Calculated properties

Compound, Case, Theory, Remark, Hf-177 isotropic HFCC [MHz], ¹⁷⁷Hf dipolar HFC A_dip (A∥ = A_iso + 2A_dip) [MHz]
m-HfO₂, "Ni incorporated on the Hf sublattice (NiHf), charge +2, spin 1, about C1 symmetry, nucleus: Hf with 7 O at 2.02 to 2.33 Å, 2.33 Å from the atom with the most spin", DD-PBE0 on HSE06 geometries, "hardly checked against measurements for such a metal; a lower, rearranged state exists; the isotropic part lacks core polarization", -13.5, 0.47